Simulation summary

monoclinic Ag3VO4 | PBE | formation energy: -1.1 eV/atom
K2AgCuO4 [Pmmm] | r2SCAN+rVV10 | formation energy: -1.0 eV/atom
Co3VSe4 [R3m, rhombohedral] | r2SCAN+rVV10 | formation energy: -0.4 eV/atom
KGdCu2F8 [I422, tetragonal] | r2SCAN | formation energy: -2.9 eV/atom
Cu2HgC4N4 [Pmmm, orthorhombic] | r2SCAN+rVV10 | formation energy: 0.2 eV/atom
LiBH4 [P42/nmc, tetragonal] | r2SCAN+rVV10 | formation energy: -0.3 eV/atom; vs measured: LiBH4 (Pnma): formation enthalpy = -190.8 kJ/mol, or -0.3296 eV/atom (298 K)
CsCu3S2 [P-3m1, trigonal] | HSE06 | formation energy: -0.7 eV/atom
Si3P4 [I-42m, tetragonal], without spin polarization | r2SCAN | formation energy: -0.1 eV/atom
ThPt2Ge2 [P21/c, monoclinic], without spin polarization | r2SCAN | formation energy: -1.0 eV/atom
KCl2 [C2/m, monoclinic] | r2SCAN | formation energy: -1.5 eV/atom
In3SiH3Te3 [Cm, monoclinic] | r2SCAN | formation energy: -0.2 eV/atom
Rb2NaGdF6 [Fm-3m, cubic] | PBE | formation energy: -3.3 eV/atom
Li2ZnSiS4 [I-4, tetragonal] | HSE06 | formation energy: -1.1 eV/atom
Cs2SrH4 [I4/mmm] | r2SCAN | formation energy: -0.4 eV/atom
Cs4BiBr3 [C2/m, monoclinic] | HSE06+D3 | formation energy: -1.6 eV/atom
La2ZnSb4 [P-4m2, tetragonal] | r2SCAN+rVV10 | formation energy: -0.9 eV/atom
Lu3YN4 [R-3m, rhombohedral] | r2SCAN | formation energy: -2.0 eV/atom
Nb4Os7Si6 [Im-3m, cubic] | PBE | formation energy: -0.4 eV/atom
ZnBeGe2N4 [P-42m, tetragonal] | r2SCANh | formation energy: -0.5 eV/atom
ThMn2Ge2 [I4/mmm, tetragonal] | r2SCAN | formation energy: -0.6 eV/atom
Na3LiPt2S6 [C2/m] | PBE | formation energy: -0.8 eV/atom
NaV2O4 [P2/m] | r2SCAN | formation energy: -2.5 eV/atom
NdMn2Ge2 [I4/mmm, tetragonal] | r2SCAN | formation energy: -0.6 eV/atom
Mn2S6O21 [R3, rhombohedral] | r2SCAN | formation energy: -1.4 eV/atom
Mg2CoH5 [P4/nmm, tetragonal] | r2SCAN | formation energy: -0.3 eV/atom; vs measured: formation enthalpy = -215 kJ/mol
scheelite-type SrWO4 | r2SCAN | formation energy: -2.9 eV/atom; vs measured: formation enthalpy = -1639.7 kJ/mol, or -2.8324 eV/atom (tetragonal, 298 K)
Cs4NaAu5 [Amm2] | r2SCAN | formation energy: -0.3 eV/atom
Mn3AuN [Pm-3m, cubic] | r2SCAN | formation energy: -0.5 eV/atom
RbMnBr2Cl2 [R-3, rhombohedral] | PBE | formation energy: -1.2 eV/atom
LiV4S8 [P-3m1] | PBEsol | formation energy: -1.0 eV/atom
Cs3LuBr6 [R-3c, rhombohedral] | r2SCAN | formation energy: -2.1 eV/atom
Sr3AgNiO5 [Imm2, orthorhombic] | r2SCAN | formation energy: -2.1 eV/atom